Calculated properties

Calculations on the Ag_Si substitutional defect at the (011) twin boundary in MnP-type NiSi (one solute atom per 0.66 nm²) with PBEsol (remark: not checked against measurements) yield a segregation energy from a substitutional site in bulk NiSi (negative if bound) (most stable site) of 0.09 eV.
Calculations on dissolved Fe in ZrC (space group Fm-3m) (rich limits set by the pure elements or spontaneous vacancies, ignoring other compounds) with optB86b-vdW on r²SCAN geometries (remark: not checked against measurements) yield an equilibrium activation energy of diffusion as an interstitial, from its most stable site (Zr-rich) of 2.09 eV and an equilibrium activation energy of diffusion as an interstitial, from its most stable site (C-rich) of 3.22 eV.
Calculations on interstitial C in monoclinic ZrO2 (space group P21/c) (net spin 0 μB at charge 0 and 1 μB at charge -1, in a metastable form at charge 0) with DD-r²SCAN + one-dimensional multiphonon theory with HSE06 coupling (remark: one charge is never the lowest (negative U); a lower electronic state was found; the host also self-traps holes; from an extrapolated curve; other routes probably dominate; depends on where the coupling is taken; such values missed their lab check badly, and real capture can be far faster) yield a direct multiphonon capture cross-section at 300 K (hole capture at charge -1) of 1.3e-23 cm².
With r²SCAN, we obtain for an O atom (bonded to 1 In and 3 Zn; 2.80 Å from the defect) at an O vacancy holding one H (charge -1; as H on metal; the missing O was bonded to 1 In and 3 Zn; nearest metals Zn at 2.2 Å, Zn at 2.2 Å, Zn at 2.2 Å, In at 2.3 Å and Zn at 2.7 Å) in amorphous ternary oxide containing indium and zinc in a mole ratio of 1 to 1 (remark: such values missed their lab check; a learned potential made the glass; it may ionize in a larger cell; metals trap two of the electrons, and in HSE06 such forms are almost never as stable as charge +1; the sign means little, as η is near 1) a quadrupole coupling C_Q of ¹⁷O of 2.57 MHz and a field-gradient asymmetry η of 0.99.
With RPBE//r²SCAN+rVV10, we obtain for the etch step (*Ge)(*GeH)2Ge(NH2) + HCl(g) → (*Ge)(*GeH)GeCl(NH2) + *GeH2 (HCl breaking the Ge-Ge chain bond) on Ge(110):H (1 H per top Ge) (1.36 nm² cell) (remark: not checked against measurements) a reaction energy (from the separated reactants to the product) of 1.48 eV.
With r²SCAN, we obtain for an O atom (bonded to 4 Zn; 3.71 Å from the defect) at interstitial H (charge -1; as a hydroxyl; nearest metals Zn at 2.2 Å, Zn at 2.3 Å, Zn at 2.4 Å, Zn at 2.4 Å and Zn at 2.5 Å) in amorphous ternary oxide containing indium and zinc in a mole ratio of 1 to 5 (remark: not checked against measurements; a learned potential made the glass; metals trap two of the electrons, and in HSE06 such forms are almost never as stable as charge +1; includes a lasting rearrangement of the glass; without the cell's charged background, about 0.2 eV higher per unit of positive charge; with the core hole its sign may differ) an initial-state O 1s binding-energy shift (relative to its element's mean in the defect-free film) of 0.06 eV and an initial-state O 1s binding-energy shift (relative to the same atom without the defect) of -0.06 eV.
Calculations on the reaction O-SiH2(NEt2)* + H2O2 → O-SiH2(OOH)* + HNEt2 (co-reactant's ligand exchange; following O-H* + SiH2(NEt2)2 → O-SiH2(NEt2)* + HNEt2; the grafted Si is bonded to one O of the surface) on (101) surface of α-cristobalite SiO2 with 4.9 Q³ silanols per nm² (1.63 nm² cell) with RPBE//r²SCAN+rVV10 (remark: r2SCAN+rVV10 missed its lab check on barriers; other bonds change too) yield an activation barrier (from the adsorbed state) of 0.80 eV, a transition-state energy (relative to the separated reactants) of 0.50 eV, a reverse barrier (from the adsorbed products) of 1.15 eV and an overall barrier (largest rise from any state to a later one, desorption included) of 0.80 eV.
Calculations on zinc blende ZnO doped with Al on 4.17% of cation sites, charge-compensated by cation vacancies on 2.08% of cation sites (stress-free, one quasi-random Zn45Al2O48 cell) with r²SCAN+rVV10 yield a volume per cation site of 23.21 Å³.
Calculations on the reaction SiBr(CH3)3* → SiBr(CH3)2* + CH3* on W(110) with harmonic transition-state theory on optB88-vdW//rev-vdW-DF2 (remark: the same calculation in rev-vdW-DF2 missed its lab check on barriers; only an estimate, as no saddle converged; further bonds break past the saddle) yield a log10 of the forward rate constant in s⁻¹ (200 °C) of 3.8, a log10 of the forward rate constant in s⁻¹ (300 °C) of 5.5, a log10 of the forward rate constant in s⁻¹ (400 °C) of 6.7 and a log10 of the reaction probability per collision from the gas (300 °C) of -3.5.
Calculations on a single Si atom adsorbed on Ta(100) with RPBE (remark: not checked against measurements) yield an adsorption energy from the free atom (negative if bound) of -6.226 eV.
Calculations on a heterobilayer of HfSSe over SnS2, stacked AbC CaB, with atomic planes S, Hf, Se from the bottom up in the upper layer (sites lettered from the bottom, anions in capitals, strained to a common lattice) with optB86b-vdW (remark: not checked against measurements; sensitive to the choice of valence shells) yield an energy relative to AbC AbC stacking of 78.04 meV per unit cell and an interlayer spacing between the facing atomic planes of 3.570 Å.
With r²SCAN, we obtain for an O atom (bonded to 1 In, 1 Ga and 1 Zn at 1.82 to 2.10 Å) in amorphous indium gallium zinc oxide with an atomic ratio of In:Ga:Zn = 3:2:1 (defect-free, quenched sample 7) (remark: such values missed their lab check; a learned potential made the glass) a quadrupole coupling C_Q of ¹⁷O of 4.65 MHz and a field-gradient asymmetry η of 0.40.